formula, case, theory, remark, result
magnesium-doped germanium (Fd-3m) with a substitutional dopant concentration of 6.8×10²⁰ cm⁻³ (1.56 at.%), "periodically repeated neutral dopants, lattice constants fixed at the undoped r2SCAN values, no SOC, L-point conduction band edge", HSE06 on r2SCAN geometries, not checked against measurements; the band is ill-defined at some k-points; the Fermi level is uncertain, E_VBM − E_F 0.403 eV; depth of the Fermi level below the CBM 0.952 eV
GaAlAs2 (P-4m2) with Si on 1.56% of the As sites (3.4×10²⁰ cm⁻³), "ordered alloy, periodic array of neutral dopants, at the undoped r2SCAN lattice, no spin-orbit coupling", TASK on r2SCAN geometries, not checked against measurements, "E_VBM − E_F (pristine host, rigid bands, equal hole concentration) 0.126 eV; g(E_F) of the undoped host in the rigid-band model at equal hole concentration 4.5e+21 per eV per cm³"